At the ωB97X-D3(BJ) level, the gas-phase metathesis [NiCl2(tmeda)] + AlH3 → [NiHCl(tmeda)] + AlH2Cl (tmeda: tetramethylethylenediamine) (remark: a ground state's spin is unsure) shows a Ni-H distance (new bond, first product) of 1.56 Å, a Mayer bond order of the new Ni-H bond in the first product of 0.90 and a Hirshfeld partial charge on the Ni atom of the first product of 0.18 e. At the ωB97X-D3(BJ) level, gaseous NiHCl⁺ (doublet, rearranged, cation of: chlorohydridonickel) shows a Ni–H separation of 2.866 Å, a Ni–Cl separation of 2.300 Å and an angle subtended at Ni by Cl and H of 26 degrees. According to ωB97X-D3(BJ), the gas-phase ligand exchange Ni(tmeda)Cl2 + Si2H6 → NiH(tmeda)Cl + SiH3SiH2Cl (tmeda: tetramethylethylenediamine) (remark: a ground state's spin is unsure) has a Ni-H distance (new bond, first product) of 1.56 Å, a Mayer bond order of the new Ni-H bond in the first product of 0.90 and a Hirshfeld partial charge on the Ni atom of the first product of 0.18 e.